Computed values

formula & method & remark & total thermal conductivity (100 K) [W/(m K)] & total thermal conductivity (150 K) [W/(m K)] & total thermal conductivity (200 K) [W/(m K)] & total thermal conductivity (250 K) [W/(m K)] & total thermal conductivity (400 K) [W/(m K)] & total thermal conductivity (500 K) [W/(m K)] \\
\hline
amorphous Ni59Zr34Cu7 & r2SCAN & a learned potential made the glass; this method failed its lab check & 2.00 & 2.82 & 3.58 & 4.33 & 6.55 & 8.04 \\